orthorhombic ordered Ba0.5Ca0.5Pb2 in Pnma, No. 62 / PBEsol / calculated band gap Eg: 0.00 eV